Calculated properties

| formula | space group | system | measured | method | remark | result |
|---|---|---|---|---|---|---|
| monoclinic CdSbS2Br | C2/m | neutral point defect V_Sb, 30-atom supercell | - | r2SCAN+D4 | doubtful | net spin moment of the cell 0.948 μB |
| Pt4Se3STe4 | - | 2D sheet | - | r2SCAN | - | hole mass (harmonic mean over directions) 0.994 m_e |
| tetragonal HfZrTi2O8 (hafnium zirconium titanium oxide) | I-4 | - | - | r2SCAN | - | electron effective mass 5.07 m_e |
| (110)-oriented rock-salt cesium fluoride surface | - | t_film = 12.8 Å | - | PBE+D3 | - | surface energy 0.46 J/m2 |
| hexagonal HfVN2 (hafnium vanadium nitride) | P-6m2 | neutral point defect H_i, 32-atom host supercell, chemical potentials taken from the elemental phases | - | r2SCAN | - | formation energy 0.44 eV |
| MgO | Fm-3m | (110) surface, 4.5 Å film | MgO (Fm-3m): surface energy 1.2 J/m² (experimental) | LAK | doubtful: it includes the strain energy of another functional's geometry | surface energy 2.58 J/m2 |
| Ge2BiSb3Te8 | Pm | - | - | rSCAN | doubtful: it includes the strain energy of another functional's geometry | formation energy -0.10 eV/atom |
| trigonal Mo4S7Se | P3m1 | neutral point defect V_Mo (site 1 of 4), 48-atom host supercell, chemical potentials taken from the elemental phases | - | r2SCAN | doubtful: it includes the strain energy of another functional's geometry | formation energy 7.01 eV |
| LaBC | I4mm | Lu substituting for La, 1 in 8 | - | r2SCAN | - | lattice constant a 4.036 Å; lattice constant c 6.799 Å; mean distance from the doped site to its 10 nearest neighbours 2.760 Å; change in volume per atom -2.996 % |
| orthorhombic Cs4SnTe2S2 | Cmm2 | - | - | PBEsol | - | formation energy -0.89 eV/atom |
| chalcopyrite-type zinc germanium phosphide | - | neutral point defect V_Ge, 32-atom host supercell, chemical potentials taken from the elemental phases | - | PBE | - | formation energy 4.10 eV |
| MgI2 (magnesium iodide) | - | point defect Zn_Mg in a sheet, 1 of 12 replaced | - | HSE06+D3(BJ) | - | ionization potential 7.12 eV |
| cubic diamond (carbon) | - | neutral point defect C_i, 32-atom host supercell, chemical potentials taken from the elemental phases | - | LCBOP (force field) | - | formation energy 10.06 eV |
| Ba2PbTi3O9 | P3m1 | - | - | revPBE | - | volume 13.7 Å³/atom |
| (010)-oriented H-lanthanum borate surface | P21/m | t_film = 10.3 Å | - | PW91 | - | ionization potential 6.47 eV |
| CuPN2 | I-42d | (110) surface, 9.3 Å film | - | PBE+D4 | - | ionization potential 5.57 eV |